With LDA, we obtain for the (110) facet of ZnZr4Hf (P4/mmm) (8.9 Å film) (remark: doubtful: it includes the strain energy of another functional's geometry) a surface formation energy of 1.74 J/m². With MACE-MPA-0 (machine-learned potential), we obtain for CoTa4Si (I422) a heat of formation of -0.45 eV per atom. With PBEsol, we obtain for neutral helium in an interstitial position in Ag3SbSe3 (R-3) (28-atom cell) a computed largest gap near EF of 0.481 eV and a computed HOMO-LUMO energy gap ΔEHL of 0.481 eV. Calculations on the (110) facet of anticotunnite cesium sulfide (13.5 Å film) with r2SCAN yield a conduction band minimum below the vacuum level of 0.61 eV. Calculations on a neutral tin-site vacancy (site 3 of 4) in Sn7CdO8 (Pmm2) (32-atom cell) with rVV10 yield a near-Fermi-level density of states (DOS, window half-width ≈ 0.4 eV) of 0.148 states/eV per atom. With r2SCAN, we obtain for a chlorine-for-sulfur substitution (site 2 of 4) in wurtzite-kesterite ZnAg2SiS4 (1 in 16) (remark: doubtful: the result may have an error that comes from the set-up or the analysis) an average distance from the impurity site to the 4 nearest atoms of 2.900 Å. With HSE06, we obtain for the (11-20) surface of Nb2BAs (P63/mmc) (5.0 Å film) a computed band gap of 0.00 eV. With r2SCAN, we obtain for the (001) facet of Al2Ir (Cmcm) (7.1 Å film) an E_vac − EF of 4.43 eV. Calculations on the (110) facet of ZnLiNaSe2 (C2/m) (7.6 Å film) with PBEsol+D3(BJ) (remark: doubtful: it includes the strain energy of another functional's geometry) yield a surface formation energy of 0.77 J/m². With r2SCAN, we obtain for Sb substituting for Si (site 2 of 2) in Ti4Pt4GeSi3 (I-42m) (1 in 6) a cell parameter a of 5.932 Å, a unit cell dimension c of 11.87 Å, an average distance from the impurity site to the 4 nearest atoms of 2.651 Å and a change in average atomic volume of 2.316 %. Calculations on a sheet of NdTe3 (Cmcm) (1 layer) with rVV10 yield a net spin moment of 0.75 μ_B/atom. With HSE06, we obtain for a tin-for-antimony substitution in Ga3PAsSb (P21) (1 in 8) a computed largest gap near EF of 0.576 eV and a computed HOMO-LUMO energy gap ΔEHL of 0.000 eV. Calculations on the (10-10) facet of In3RhCa2 (P63/mmc) (10.2 Å film) with r2SCAN yield an average nearest-neighbour interatomic distance of 2.960 Å, a film thickness t from the outermost nuclear positions of 8.778 Å and a min. internuclear distance of 2.778 Å. With r2SCAN, we obtain for MoHfO5 (Pm) a me* of 1.04 m₀. Calculations on a nitrogen-for-oxygen substitution (next to 2 Al, 1 Fe and 1 Mg) in AlFeMgO4 (Imma) (1 in 16) with r2SCAN yield a M_tot per cell of 1 Bohr magnetons and a largest atomic spin magnetic moment of 4.065 Bohr magnetons. With PBEsol, we obtain for the (100) surface of Ba3Ge4 (Immm) (10.6 Å film) an E_vac − EF of 2.69 eV.